DFT results

Sn4C9Si3 (No. 156), P = 6 GPa by rVV10 => density of electronic states g(E) within roughly 0.4 eV on either side of the Fermi level 0.165 states/eV per atom
ordered VHfS3.5Se0.5 (No. 156) by DFT-LDA => density of electronic states g(E) within roughly 0.4 eV on either side of the Fermi level 0.463 states/eV per atom, spin polarization around the Fermi energy 44.57 %, maximum atom-resolved spin moment 1.020 μ_B
Ta3AlC2 (P63/mmc), -1.5% uniaxial strain along [0001] by LAK => density of electronic states g(E) within roughly 0.4 eV on either side of the Fermi level 0.169 states/eV per atom
Ta3Al3C5 (P63/mmc) by DFT (PBE) => density of electronic states g(E) within roughly 0.4 eV on either side of the Fermi level 0.257 states/eV per atom
Ge2SbGaTe5 (No. 156), ordered P3m1 structure with 20% unlike-atom pairs by r2SCAN meta-GGA => density of electronic states g(E) within roughly 0.4 eV on either side of the Fermi level 0.297 states/eV per atom
MnAsS (No. 62) by WC (remark: not the ground state) => density of electronic states g(E) within roughly 0.4 eV on either side of the Fermi level 0.475 states/eV per atom, spin polarization around the Fermi energy 2.20 %, maximum atom-resolved spin moment 3.802 μ_B
klockmannite CuSe (P63/mmc), at 9 GPa by SCAN => density of electronic states g(E) within roughly 0.4 eV on either side of the Fermi level 0.282 states/eV per atom
Co6HfZr2Si6 (No. 12), uniaxial strain ∥ [100]: +1.5%, transverse dimensions constant by DFT (PBE) => density of electronic states g(E) within roughly 0.4 eV on either side of the Fermi level 0.596 states/eV per atom, strain energy 2.969 meV per atom, uniaxial stress σ (positive in tension) 4.748 GPa
TiVO4 (P21/c), +1.5% biaxial strain in the (001) plane, other dimensions held by DFT-LDA (remark: doubtful) => density of electronic states g(E) within roughly 0.4 eV on either side of the Fermi level 0.462 states/eV per atom, spin polarization around the Fermi energy 62.23 %
TaMo5N6 (No. 12) by DFT-LDA => density of electronic states g(E) within roughly 0.4 eV on either side of the Fermi level 0.409 states/eV per atom
Ti3TaNb4Ru8 (No. 99), P = 4 GPa by PBE+SOC => density of electronic states g(E) within roughly 0.4 eV on either side of the Fermi level 0.769 states/eV per atom
Sn4Si4C5Ge3 (P3m1), -1.2% biaxial strain in the (0001) plane by rev-vdW-DF2 => density of electronic states g(E) within roughly 0.4 eV on either side of the Fermi level 0.155 states/eV per atom, strain energy 3.860 meV per atom, avg. in-plane stress (+ = tension) -2.853 GPa